First-principles data

- gas-phase reaction SnMe3(SiH3) → SnMe2(SiH3) + Me: CCSD(T)//PBE0-D3(BJ) bond dissociation enthalpy at 298 K 285.1 kJ/mol
- gas-phase reaction RuCpI(CO)2 → RuCpI(CO) + CO: ωB97M(2)//PBE0-D3(BJ) (remark: this method missed its lab check) bond dissociation enthalpy at 298 K 171.0 kJ/mol
- gas-phase reaction BMe2(SMe) → BMe2 + SMe: r2SCAN-D4//PBE0-D3(BJ) (remark: not checked against measurements) bond dissociation enthalpy at 298 K 424.0 kJ/mol
- gas-phase reaction HfCl4(NMe3) → HfCl4 + NMe3: ωB97M(2)//PBE0-D3(BJ) (remark: not checked against measurements) bond dissociation enthalpy at 298 K 107.5 kJ/mol
- gas-phase reaction ReBr(CO)5 → Re(CO)5 + Br: ωB97M(2)//PBE0-D3(BJ) bond dissociation enthalpy at 298 K 325.5 kJ/mol
- gas-phase reaction Al(NEtMe)3 → Al(NEtMe)2 + NEtMe: CCSD(T)//PBE0-D3(BJ) (remark: not checked against measurements) bond dissociation enthalpy at 298 K 385.4 kJ/mol
- gas-phase reaction ScCp2(SH) → ScCp2 + SH: ωB97M-V//PBE0-D3(BJ) (remark: not checked against measurements) bond dissociation enthalpy at 298 K 371.5 kJ/mol, ΔrG (298 K, 1 bar) 323 kJ/mol, ΔrG (500 K, 1 bar) 290 kJ/mol, ΔrG (700 K, 1 bar) 259 kJ/mol
- gas-phase reaction NiCl2(NH2Me) → NiCl2 + MeNH2: ωB97M(2)//PBE0-D3(BJ) (remark: this method missed its lab check) bond dissociation enthalpy at 298 K 134.8 kJ/mol